Calculated properties

crystal & space group & case & functional & remark & highest Γ-point phonon frequency [1/cm] & experimental value \\
\hline
Cu3Ta & Fm-3m & - & PBEsol & without LO-TO splitting & 223 & - \\
ordered BeHg2Te0.5Se2.5 & Cm & (001) biaxial strain, ε = -3% & HSE06 & without LO-TO splitting & 527 & - \\
thortveitite-type Sc2Ge2O7 & C2/m & -0.75% biaxial strain in the (100) plane & PBEsol & without LO-TO splitting & 997 & - \\
La2O6SnSr & R3 & - & MACE-MPA-0 (machine-learned potential) & without LO-TO splitting & 544 & - \\
AsBeGeP & I212121 & - & r²SCAN & without LO-TO splitting & 568 & - \\
SiSrZn & P63/mmc & - & PET-OMat-S (machine-learned potential) & without LO-TO splitting & 282 & - \\
Ag2Te4TiZn & I-4 & - & r²SCAN & without LO-TO splitting & 273 & - \\
AgCdY2 & P4/mmm & (001) biaxial strain, ε = -1.2% & HSE06 & without LO-TO splitting & 151 & - \\
As2CuGa3Se2 & P-4m2 & - & rev-vdW-DF2 & without LO-TO splitting & 265 & - \\
Hf2KN3 & P-3m1 & - & PBEsol & without LO-TO splitting & 634 & - \\
FeN4 & P-1 & (001) biaxial strain, ε = -1% & r²SCAN & without LO-TO splitting & 1211 & - \\
CsNO3 & R32 & - & SevenNet-0 (machine-learned potential) & without LO-TO splitting & 1320 & - \\
BaF6Pd & Fm-3m & - & HSE12s & without LO-TO splitting & 642 & - \\
Ba4Hf3O10 & I4/mmm & [100], [001] shear strain component = +2.25% & r²SCAN & without LO-TO splitting & 709 & - \\
CoSiTa4 & I422 & - & r²SCAN & without LO-TO splitting & 431 & - \\
ordered Si0.5Sn0.5 & Cm & under 3 GPa & r²SCAN & without LO-TO splitting & 482 & - \\
BeCdSeTe & Pmm2 & - & PBEsol & without LO-TO splitting & 465 & - \\
gamma-GaSe & R3m & -0.8% uniaxial strain along [11-20] & PET-MAD-S 1.6+D3(BJ) (machine-learned potential) & without LO-TO splitting & 306 & unstrained GaSe (γ, R3m): highest zone-centre phonon = 307.4 cm⁻¹ (single crystal, 298 K, A1 mode, Raman scattering) \\
Hf3Sn & P63/mmc & - & CHGNet 0.3.0 (machine-learned potential) & without LO-TO splitting & 110 & - \\
Zr2InS & R3m & - & PBEsol & without LO-TO splitting & 388 & - \\
ordered BeS0.2Se0.8 & R3m & - & SevenNet-l3i5+D3(BJ) (machine-learned potential) & without LO-TO splitting & 632 & - \\
Ag2CeGa & Fm-3m & - & PBEsol+D3 & without LO-TO splitting & 147 & - \\
O & P42/mnm & - & SevenNet-0+D3(BJ) (machine-learned potential) & doubtful: it relaxed to a cell whose proportions differ from the given one's by over 8%; without LO-TO splitting & 1487 & - \\
GeLi2MgS2Se2 & C2 & - & PBEsol & without LO-TO splitting & 393 & - \\